phonons at Γ and the response to a field (r²SCAN) run on Cu2ZnGeTe2S2 (P1), temperature: 300, bands: hse06, carriers: electrons, doping: 19 finished: static permittivity, as AMSET was given it = 14.1, polar phonon's effective energy = 29 meV
DFT (r2SCAN) run on PtTe2 (P-3m1) finished: spin polarisation of the current, negative for the minority spin = 0.00 %, lowest plasma frequency of any direction = 4.13 eV, highest plasma frequency of any direction = 4.44 eV, resistivity times mean free path = 18.6 10⁻¹⁶ Ω m², resistivity times mean free path, along the best axis = 18.4 10⁻¹⁶ Ω m², resistivity times mean free path, along the worst axis = 19.1 10⁻¹⁶ Ω m²